According to vdW-DF2, HfW2C3 in P-3m1 has an electronic density of states near the Fermi level (within about 0.2 eV) of 0.462 states/eV per atom.
According to HSE12s+SOC, Zr3NbCN3 in Amm2 (remark: doubtful: the k-mesh, or the interpolation on it, may be too coarse) has an electronic density of states near the Fermi level (within about 0.2 eV) of 0.262 states/eV per atom.
At the hybrid DFT (HSE06) level, CaCdF4 in I4_1/amd (remark: doubtful: it includes the strain energy of another functional's geometry) shows a ΔH_f of -3.20 eV/atom.
According to vdW-DF-C09, MgAu5As in P4/mmm has an incompressibility of 121 GPa.
According to DFT (PBEsol), Sn4GePb3 in Pmm2 has an electronic density of states near the Fermi level (within about 0.2 eV) of 0.217 states/eV per atom, a Voigt–Reuss–Hill shear modulus of 15.77 GPa, a Young's modulus (Voigt–Reuss–Hill average) of 41.56 GPa, a Hill-averaged Poisson ratio of 0.318, a longitudinal wave speed c_L in a polycrystal of 2.941 km s⁻¹ and a transverse wave speed c_T in a polycrystalline solid of 1.520 km s⁻¹.
At the hybrid DFT (HSE06) level, BSi2As in I-42d shows a theoretical lowest direct band-gap energy E_dir of 0.656 eV.
At the DFT (r2SCAN) level, NaZn2AlSe3S in Cm shows a ΔH_f of -1.03 eV/atom.
According to LAK, Pb4S2SeTe in P4mm has an average volume per atom of 32.5 Å3/atom.
According to DFT-LDA, Ti2NP in R3m (lattice fixed to that of Ti2NAs) has an electronic density of states near the Fermi level (within about 0.2 eV) of 0.156 states/eV per atom and a ⟨v_F⟩ of 3.673 10⁵ m/s.
At the PET-MAD-S 1.6 (machine-learned potential) level, Cd3ZnS3Te in R3m (remark: without LO-TO splitting) shows a maximum zone-center phonon frequency (no LO-TO splitting) of 275 cm^-1.
According to PBEsol+DMFT, MgNi2Al in P63/mmc has a theoretical band gap E_g of 0.00 eV.
At the DFT (PBEsol) level, NbIr2Al in Fm-3m shows a lowest Γ-point phonon frequency excluding acoustic modes (imaginary reported as negative) of -113.6 cm^-1.
According to r²SCAN+rVV10, HfZrSnS6 in Cm has a theoretical band gap E_g of 1.00 eV.
At the DFT (PBEsol) level, CaAu2Al in P6_3/mmc shows a room-temperature resistivity of 13.6 μΩ cm.
At the DFT (PBEsol) level, ordered Ge0.25Si0.75 in Pmma (uniaxial [100] strain of +2%) shows a theoretical lowest direct band-gap energy E_dir of 0.228 eV.
At the DFT (r2SCAN) level, Sr2WCO6 in P-1 shows a Voigt–Reuss–Hill shear modulus of 45.30 GPa, a Young's modulus (Voigt–Reuss–Hill average) of 122.3 GPa, a Hill-averaged Poisson ratio of 0.350, a longitudinal wave speed c_L in a polycrystal of 5.544 km s⁻¹ and a transverse wave speed c_T in a polycrystalline solid of 2.660 km s⁻¹.
At the r²SCAN+D3(BJ) level, Ga3Al3TeSe2S3 in P31m shows an average volume per atom of 24.3 Å3/atom.
According to DFT (PBEsol), LiAuAl2S4 in I-4 has an incompressibility of 63 GPa.
At the hybrid DFT (HSE06) level, AgGa2AsTe2 in I-4m2 shows a ΔH_f of -0.39 eV/atom.
At the hybrid DFT (HSE06) level, NaIrF6 in R-3 (uniaxial [1-100] strain of +1.5%) shows a theoretical band gap E_g of 1.82 eV.
At the PET-MAD-S 1.6 (machine-learned potential) level, Cs2TeF4Cl2 in I4/mmm (remark: without LO-TO splitting) shows a maximum zone-center phonon frequency (no LO-TO splitting) of 498 cm^-1.
According to SG4, La3O4I in P4/mmm has an incompressibility of 57 GPa.
At the DFT (r2SCAN) level, Mg2Cd4TeSSe4 in C2/m (-2.25% (001) biaxial strain) shows a longest Se–neighbour distance in the first coordination sphere of 2.878 Å and an ε_zz (z normal to the (001) plane) of 1.710 %.
At the SevenNet-l3i5 (machine-learned potential) level, ordered Mg0.5Zn0.5Se in R-3m (-1.2% (10-10) biaxial strain) shows an average volume per atom of 20.3 Å3/atom.